Q: What does r²SCAN give for an oxygen–zirconium divacancy (V_O–V_Zr) in ordered Hf0.5Zr0.5O2 in Pc, no. 7 (on the O site with 1 Hf + 2 Zr neighbours at a mean 2.11 Å, net spin 0 μB at charge -2 and 1 μB at charge -3) (remark: the host also self-traps holes; such energies were too low in their lab check)?
A: The vertical emission energy for radiative capture of a hole by the defect in charge state -3 is 3.07 eV.

Q: What does rev-vdW-DF2 give for the band of the bend of OH bonded to two Hf (the 2nd highest in wavenumber of 3 such; one mode per cell) at the reacting site after the step O-H* + Si2Cl6 → O-Si(SiCl3)Cl2* + HCl (SiCl3 = trichlorosilyl) on hydroxylated m-HfO2(-111) (2.3 terminal OH and 2.3 μ-OH per nm²) (1.3 nm² cell) (remark: such values missed their lab check in r2SCAN+rVV10; the product may have lower forms)?
A: The harmonic frequency is 973 cm^-1.

Q: What does HSE06 give for B on Si's site next to Mg on Si's site in beta-Si3N4 in P63/m (charge -2, spin 1/2, about Cs symmetry, nucleus: Si with 4 N at 1.73 to 1.77 Å, 3.19 Å from the atom with the most spin, mean of 2 alike) (remark: the isotropic part lacks core polarization)?
A: The ²⁹Si isotropic hf coupling (A_xx + A_yy + A_zz)/3 is 3.00 MHz and the axial component b of the ²⁹Si hyperfine tensor (A∥ = a + 2b) is -0.64 MHz.

Q: What does RPBE-D3//r2SCAN+rVV10 give for O2 adsorbed on α-Al2O3(1-102) fluorinated to 8.2 terminal (μ1) F and 8.2 bridging F per nm² (coverage 0.82 per nm², intact) (remark: not checked against measurements; the surface is metastable, as it has a lower form)?
A: The adsorbate binding energy E_b (more negative = stronger binding) is -0.08 eV.

Q: What does r²SCAN give for Ag on Si's site in α-quartz SiO2 in P3221 (remark: the spin is unsure)?
A: The no. of unpaired electrons for defect charge +3 is 2.

Q: What does r2SCAN ΔSCF on r2SCAN+rVV10 geometries give for a Mg atom (in C5H5Mg; bonded to 5 C, and to 4 Cu of the surface) of reacted MgCp2 (split into C5H5Mg (on Cu) and C5H5 (on Cu)) on adsorbate-free Cu(100) (coverage 0.99 per nm²) (remark: not checked against measurements; other products may be lower)?
A: The core-level Mg 2p3/2 binding-energy shift (relative to Mg bonded to 10 C in gaseous MgCp2, after adding the adsorbate-free surface's work function) is -2.21 eV, the initial-state part of the Mg 2p3/2 shift (relative to Mg bonded to 10 C in gaseous MgCp2, after adding the adsorbate-free surface's work function) is 0.45 eV and the final-state (screening) part of the Mg 2p3/2 shift (relative to Mg bonded to 10 C in gaseous MgCp2, after adding the adsorbate-free surface's work function) is -2.66 eV.

Q: What does LAK on r2SCAN geometries give for cubic BN (F-43m) with Mg/(Mg+B) = 6.25% (5.3×10²¹ cm⁻³) (periodic array of neutral dopants, at the undoped r2SCAN lattice, no spin-orbit coupling) (remark: not checked against measurements)?
A: The free holes per dopant is 1.

Q: What does ωB97M-V/C-PCM//B3LYP-D4 give for aqueous Ge–Ge hydrolysis of the germanium model cluster Ge(GeH3)(OH)2–GeH3 (4 further explicit waters, in pure water, associative path) (remark: this method missed its lab check)?
A: The Gibbs free energy of the reactant complex relative to the separated reactants at 25 °C is 16.6 kJ mol⁻¹, the Gibbs free energy at 25 °C of adduct intermediate Int1 referenced to the infinitely separated reactants is 100.3 kJ mol⁻¹, the G_rel of intermediate 2 after bond scission and attachment of a new group to the center (25 °C, reference: separated reactants) is 144.4 kJ mol⁻¹ and the Gibbs free energy of the product complex relative to the separated reactants at 25 °C is 16.7 kJ mol⁻¹.

Task: estimate the HISS result for substitutional P on the Si site with added H near the Si3N4/Si(001) interface (1.2 Å into the Si from interface 1) (remark: one site in one model; shallow levels aren't counted).
Answer: stable defect charge at E_F − E_V = 0, with E_V that of Si 2 e and stable charge state at the Si CBM 0.00 e

Task: estimate the BEEF-vdW on rev-vdW-DF2 geometries result for an ordered monolayer of the sulfonic acid C4H10O3S (R-SO3H → RSO3* + H*, R = butyl, H* on a surface anion) on bare wurtzite ZnO(10-10) (2.39 molecules per nm², 2 per cell) (remark: this kind of calculation missed its lab check; such changes were mostly too negative).
Answer: surface-dipole contribution to the work function change on coating (vacuum-level step, no band bending) 0.24 eV

Q: What does binary-encounter-Bethe (BEB) theory on G0W0 levels//ωB97X-D3(BJ) give for gaseous BF3(PMe3) (name: trifluoro(trimethylphosphine)boron) (remark: not checked against measurements)?
A: The Maxwellian EII rate coefficient at kT_e = 2 eV is 1.4e-16 m³/s, the Maxwellian EII rate coefficient at kT_e = 3 eV is 1.6e-15 m³/s, the Maxwellian EII rate coefficient at kT_e = 5 eV is 1.4e-14 m³/s and the Maxwellian EII rate coefficient at kT_e = 10 eV is 9.3e-14 m³/s.

Q: What does PBEsol give for Li+B co-substituted rocksalt ZnO (cation-site fractions: 8.33% Li, 8.33% B) (stress-free, one quasi-random Zn40Li4B4O48 cell) (remark: not checked against measurements)?
A: The lattice constant a is 4.266 Å.